Simulation summary

compound, theory, remark, base-10 logarithm of the per-site reverse rate constant in s⁻¹ at 300 °C and unit coverages
dissociation of SiBrI3* into SiBrI2* and I* on Si-terminated hexagonal MoSi2(10-11), harmonic transition-state theory on r2SCAN+rVV10//rev-vdW-DF2, the same calculation in rev-vdW-DF2 missed its lab check on barriers; the surface itself rearranges, -6.7